Computed values

[RPBE on r2SCAN+rVV10 geometries] ferroelectric Pca2_1 Hf0.5Zr0.5O2(001) film sandwiched between Ti-terminated TiN(111) electrodes under short-circuit conditions, 8 cation planes thick, ordered alloy, rock-salt TiN strained to fit the film, abrupt single-domain model, polarization counted from cubic fluorite, polarized from bottom to top, with one added H atom in the bottom electrode, one per 79 Å², neutral cell (remark: not checked against measurements; the film became distorted at an interface): raw formation energy of an added H atom with respect to H2 at 0 K = 2.10 eV